Calculated properties

r2SCAN predicts that Sn2PdBa in Cmcm has an electronic density of states near the Fermi level (within about 0.2 eV) of 0.327 states/eV per atom.

PBEsol gives Lu2C in P-3m1 (on the lattice of Sc2C) an electronic density of states near the Fermi level (within about 0.2 eV) of 0.758 states/eV per atom, a Fermi velocity averaged over the Fermi surface of 2.351 10⁵ m/s, a stiffness matrix element C11 of 208.4 GPa, a stiffness matrix element C12 of 90.00 GPa, a stiffness matrix element C13 of 38.25 GPa and a stiffness matrix element C33 of 199.5 GPa.

MS-PBEl gives Sn2NbS6 in C2/m (on the lattice of VSn2S6) an electronic density of states near the Fermi level (within about 0.2 eV) of 0.207 states/eV per atom.

HSEsol gives HfRh4In2Si in P4/mmm (+1% biaxial strain in the (001) plane) an electronic density of states near the Fermi level (within about 0.2 eV) of 0.377 states/eV per atom, an energy difference ΔE with respect to the unstrained lattice of 2.756 meV per atom and a mean in-plane stress σ∥ (positive = tensile) of 2.821 GPa.

GFN1-xTB (tight binding) predicts that ordered Ge1.5Si1.5C in Pm has an electronic density of states near the Fermi level (within about 0.2 eV) of 0.155 states/eV per atom.

r2SCAN gives GaBSb2 in Aem2 an electronic density of states near the Fermi level (within about 0.2 eV) of 0.295 states/eV per atom.

r2SCAN gives FeB-type TiSi in Pnma (+1.5% shear strain between [010] and [001]) an electronic density of states near the Fermi level (within about 0.2 eV) of 0.278 states/eV per atom, an energy difference ΔE with respect to the unstrained lattice of 1.040 meV per atom and a stress in shear of 1.498 GPa.

r2SCAN+rVV10 gives 1T-NbS2 in P-3m1 an electronic density of states near the Fermi level (within about 0.2 eV) of 0.603 states/eV per atom and a Fermi velocity averaged over the Fermi surface of 4.508 10⁵ m/s.

LAK predicts that Ca2CrO4 in I4/mmm (+4.5% shear strain between [110] and [001]) has an electronic density of states near the Fermi level (within about 0.2 eV) of 0.350 states/eV per atom, a spin polarization near the Fermi level of 100 % and a maximum local spin moment of 2.011 μ_B.

LDA gives AuZrMg in P4/nmm an electronic density of states near the Fermi level (within about 0.2 eV) of 0.368 states/eV per atom.

PBEsol predicts that In3BN4 in P-6m2 has an electronic density of states near the Fermi level (within about 0.2 eV) of 0.232 states/eV per atom.

HSE03 predicts that WPd3Cu2 in P4/mmm (+2% biaxial strain in the (001) plane, other dimensions held) has an electronic density of states near the Fermi level (within about 0.2 eV) of 0.442 states/eV per atom.